tetragonal CsHS(101) surface (I4/m), t$_{film}$ = 12.0 Å
functional: rMS-RPBEl
conduction band minimum below the vacuum level: 0.67 eV

CoTeI, neutral Co vacancy in a sheet, 36-atom cell
functional: DFT (PBEsol)
remark: doubtful
conduction band minimum below the vacuum level: 4.62 eV

orthorhombic CsNaPtAs$_2$(100) surface (Cmcm), t$_{film}$ = 6.8 Å
functional: hybrid DFT (HSE06)
conduction band minimum below the vacuum level: 0.84 eV

monoclinic Ga$_2$PSb(010) surface (Cm), t$_{film}$ = 10.2 Å
functional: r2SCAN+D3(BJ)
conduction band minimum below the vacuum level: 4.10 eV

Th$_2$S$_2$SeH$_2$, point defect $\mathrm{Ce_{Th}}$ in a sheet, 12.5% Ce doping
functional: rev-vdW-DF2+U
remark: doubtful
conduction band minimum below the vacuum level: 5.87 eV

monoclinic Sn$_3$Se$_4$(001) surface (C2/m), t$_{film}$ = 6.2 Å
functional: DFT (r2SCAN)
conduction band minimum below the vacuum level: 4.05 eV

triclinic InSeO₃F (010) surface (#2), film thickness 12.4 Å
functional: DFT (PBEsol)
conduction band minimum below the vacuum level: 4.47 eV

EuAl2Ge2 (P-3m1), (11-20) surface, 8.4 Å film
functional: HSE12
remark: doubtful
conduction band minimum below the vacuum level: 3.27 eV